- Ag/Ir(111) (single adatom): r2SCAN+rVV10 distance to the nearest Ir atom (at the easiest hop's saddle) 2.66 Å, height above the clean surface's outermost atom (at the easiest hop's saddle) 2.26 Å, Bader charge (at the easiest hop's saddle) 0.26 e, magnitude of its Hirshfeld spin moment (at the easiest hop's saddle) 0.00 μB